Calculated properties

Formula; Space group; System; Functional; Remark; Surface energy [J/m2]
(110) ScZrNi₂ surface; Fm3̄m; 11.1-Å-thick slab; DFT (r2SCAN); -; 1.46
(112̄0) ZnMoN₂ surface; P6₃/mmc; 7.2-Å-thick slab; r²SCAN+rVV10; -; 3.07
Ti2Mo2Rh; I4/mmm; (110) surface, 4.4 Å film; BEEF-vdW; doubtful: it includes the strain energy of another functional's geometry; 2.41
(0001) TiZn₆ surface; R3̄m; 13.8-Å-thick slab; SevenNet-0 (machine-learned potential); -; 0.72
(101̄1) Ir₄Rh surface; R3̄m; 7.0-Å-thick slab; PET-OMat-S (machine-learned potential); -; 2.77
(112̄0) RbScS₂ surface; R3̄m; 11.4-Å-thick slab; DFT (LDA); -; 0.66
Ba2SrCa; F-43m; (110) surface, 16.6 Å film; PET-MAD-S 1.6 (machine-learned potential); -; 0.37
(100) BaZnTiSe₄ surface; P4/nbm; 16.3-Å-thick slab; hybrid DFT (HSE06); -; 0.18
Ca4YSe5; I4/m; (100) surface, 9.2 Å film; DFT (r2SCAN); -; 0.73
NaAg2AsO4; I-42m; (100) surface, 9.9 Å film; DFT (PBEsol); -; 0.59
(100) CaYSe₂F surface; P4/nmm; 7.9-Å-thick slab; r²SCAN+D3(BJ)-ATM; -; 0.81
(101̄1) BaAl₂Ti₂O₈ surface; P3̄; 4.1-Å-thick slab; DFT (PBEsol); -; 0.80
Sn3Se4; C2/m; (001) surface, 18.6 Å film; DFT (PBEsol); -; 0.50
(110) Ti₄IrCu surface; P4/mmm; 6.4-Å-thick slab; DFT (PBEsol); -; 2.27
(001) V₁₁Fe surface; Immm; 12.4-Å-thick slab; DFT (PBEsol); -; 2.87
BaPtGa2; R-3m; (11-20) surface, 6.4 Å film; HISS+SOC; doubtful: it includes the strain energy of another functional's geometry; 0.91
(110) Hf₅In₃ surface; P4/mmm; 6.5-Å-thick slab; DFT (r2SCAN); -; 1.67
(111) Ir₆Al₂B surface; Fm3̄m; 13.6-Å-thick slab; vdW-DF-cx; doubtful: it includes the strain energy of another functional's geometry; 2.84
(001) VSn surface; I4/mmm; 22.3-Å-thick slab; DFT (PBEsol); -; 0.70
LiP; P21/c; (010) surface, 12.3 Å film; hybrid DFT (HSE06); doubtful: it includes the strain energy of another functional's geometry; 0.85
(001) PdNi₂P surface; Cmcm; 9.7-Å-thick slab; DFT (r2SCAN); -; 2.03
(010) Mo₂P₃As surface; Cm; 6.3-Å-thick slab; BEEF-vdW; doubtful: it includes the strain energy of another functional's geometry; 2.17
CuBO2; I-42d; (110) surface, 6.1 Å film; hybrid DFT (HSE06); -; 0.37
Au3Ag2In4; P3m1; (11-20) surface, 6.7 Å film; r²SCAN+D3(BJ); doubtful: it includes the strain energy of another functional's geometry; 0.94
(101) Sc₂FeAl₄Ge₂ surface; I4/mmm; 7.8-Å-thick slab; DFT (LDA); doubtful: it includes the strain energy of another functional's geometry; 1.73
(010) InBNP surface; Cm; 6.0-Å-thick slab; vdW-DF2; doubtful: it includes the strain energy of another functional's geometry; -0.36
(100) Pd₃Cu₇ surface; C2/m; 19.3-Å-thick slab; r²SCAN+SOC; doubtful: it includes the strain energy of another functional's geometry; 1.79
(112̄0) Au₂CuSn₃ surface; P6₃22; 7.4-Å-thick slab; DFT (r2SCAN); -; 0.71
CsNiI3; P63/mmc; (10-10) surface, 13.7 Å film; hybrid DFT (HSE06); not the ground state; 0.07
InGaS2; P21/m; (010) surface, 5.5 Å film; PET-OMAD-S (machine-learned potential); -; 0.31
(100) Ni₇Al surface; I4/mmm; 7.0-Å-thick slab; DFT (PBEsol); -; 2.63
RuIr; Pmma; (001) surface, 18.8 Å film; MACE-MPA-0 (machine-learned potential); -; 2.63